First-principles data

Compound, Space group, Case, Functional, Remark, Calculated bandgap [eV], expt.
Cu2HgSnSTe2Se, Cm, -, HSE06, doubtful, 0.31, -
Mg2Si, Fm-3m, +1% biaxial strain in the (110) plane, HSE06, -, 0.56, "unstrained Mg2Si (antifluorite, Fm-3m): band gap = 0.77 eV (0 K)"
SiV5, #166, -, HSE06, -, 0.00, -
Br2CuF2K2, #12, -, HSE06, doubtful: two programs disagree under PBEsol, 2.61, -
P2Rb2Si, #72, keeping the K2SiP2 lattice, HSE06, -, 2.03, -
PdPt3, #65, keeping the Pt3Cu lattice, r2SCAN, -, 0.00, -
ScZnAlO4, R3m, -2.4% uniaxial strain along [0001], TASK, -, 5.06, -
Al8P4As3Sb, P3m1, -2.25% uniaxial strain along [11-20], r2SCAN, -, 0.33, -
InKS, #11, -, r2SCAN, -, 1.21, -
ScWN3, P21/m, -, SCAN, -, 1.38, -
HgMgTe4Zn2, #82, -, HSE06, -, 1.70, -
MoSi4Ta2Ti, #25, -, HISS, -, 0.00, -
AgK5O2S, #123, keeping the K5AuO2S lattice, PBEsol, -, 1.72, -
F6K3Zn, #2, -, HSE06, "doubtful: a missing or small moment may come from starting with too little spin, or none", 0.00, -
gallium(III) arsenide, #36, -, TPSSh, -, 1.15, GaAs (phase not stated): band gap = 1.43 eV (E0 gap)
AlAs2In3NP, #38, -, HSE06, -, 0.00, -